First-principles data

When the reaction Ir(hfac)(CO)2(g) + 3/4 AlH3(N(CH3)3)(g) → Ir(s) + 3/4 AlH2(hfac)(g) + 1/2 CF3CHO(g) + 3/4 N(CH3)3(g) + 1/8 C2H4(g) + 2 CO(g) (hfac: hexafluoroacetylacetonate) is calculated with r²SCAN+rVV10//rev-vdW-DF2 (remark: this method missed its lab check, putting depositions too far uphill), the ΔEel for the reaction is 0.75 eV, the thermodynamic driving force as ΔG of reaction at 200 °C, each gas at 1 bar is -1.16 eV, the thermodynamic driving force as ΔG of reaction at 300 °C, each gas at 1 bar is -1.52 eV and the thermodynamic driving force as ΔG of reaction at 400 °C, each gas at 1 bar is -1.89 eV.